DFT results

We ran r²SCAN on an O atom (bonded to 1 In, 1 Ga and 2 Zn; 2.62 Å from the defect) at interstitial H (charge -1; as H on metal; nearest metals In at 1.8 Å, Ga at 2.4 Å, In at 2.6 Å, In at 3.2 Å and Zn at 3.4 Å) in amorphous In-Ga-Zn oxide (In:Ga:Zn = 2:1:1) (remark: not checked against measurements; a learned potential made the glass; usually not the lowest form at this charge; includes a lasting rearrangement of the glass; without the cell's charged background, about 0.2 eV higher per unit of positive charge; with the core hole its sign may differ) and found that its initial-state O 1s core-level binding energy shift relative to the O average in the defect-free film is 0.20 eV and its initial-state chemical shift of the O 1s XPS binding energy from the same atom's defect-free value is 0.13 eV.